Calculated properties

C2H9N11O8 (C2/c, no. 15), under 0.5 GPa pressure / DFT-LDA (remark: doubtful) / mean electron effective mass: 5.52 electron masses